r2SCAN+rVV10 gives the etch step Br2(g) → 2 Br (each on 1 Ni) (Br2 breaking its Br-Br bond) on bare NiO(100) (1.38 nm² cell) (remark: not checked against measurements; a structure isn't fully relaxed; no Hubbard U) an energy of reaction, separated reactants to product of -1.46 eV.
B3LYP-D4/C-PCM gives the wet-etch step in which HF and H₃O⁺ in water jointly break the Si-O bond of the SiO₂ cluster model SiF₃-OSi(OH)₂F (associative reaction path, 1 M etchant as a preformed complex, 3 added explicit waters) (remark: this method missed its lab check) an increase in Gibbs energy at 25 °C across the pair of points setting the barrier in ωB97M-V of 28.1 kJ/mol.
ωB97M(2)//PBE0-D3(BJ) gives the gas-phase reaction ZrCl4(OMe2) → ZrCl4 + Me2O (remark: not checked against measurements) a bond dissociation enthalpy (BDE) at 298 K of 74.3 kJ/mol.
B3LYP-D4/C-PCM with no outer waters gives [RuF₂(OH)(H₂O)₃] in aqueous solution (oct., spin mult. 2) a highest harmonic vibrational frequency of 3806 cm-1.